DFT results

Compound, System, Theory, Remark, "Fermi level, counted upwards from the conduction band minimum, at which the ion takes two electrons and parts into a neutral O vacancy and a distant ion (charge +1) [eV]"
Cl_O in low-density a-InGaZnO4 (5.24 g/cm³), "at an O site originally bonded to Ga at 1.86 Å, Ga at 1.90 Å, Zn at 2.03 Å, Zn at 2.27 Å", HSE06, a learned potential made the glass; not checked against measurements; one site in one model; it settled at another place or with other bonds; includes a lasting rearrangement of the glass, 0.53